Calculated properties

tetragonal Al₈Mn₄Pr (101) in I4/mmm, #139, outermost layer a half-occupied layer of Al, subsurface Al and Mn₂Al₂ by r²SCAN → work function 4.30 eV
monoclinic Ti₆Sr₂O₁₃ (001) in C2/m, #12, outermost layer Sr (out of SrTi), subsurface O, from the bulk band edges by r²SCAN+U → electron affinity 1.93 eV
monoclinic DyP₅ (10-2) in P2₁/m, #11, outermost layer a half-occupied layer of P, subsurface DyP₂ by r²SCAN → surface energy 0.93 J/m2
rhombohedral Mg₃TeO₆ in R3, #146, N at the O position, site 9b at 0.04 0.7 0.77 by r²SCAN with HSE06 band edges → zero phonon line (hole capture at charge -1) 3.04 eV, relaxation energy (hole capture at charge -1) 1.14 eV, mean phonon energy (hole capture at charge -1) 63 meV, lower bound on the Huang Rhys factor (hole capture at charge -1) 18.0, classical barrier to nonradiative capture (hole capture at charge -1) 0.79 eV, emission peak if radiative (hole capture at charge -1) 1.90 eV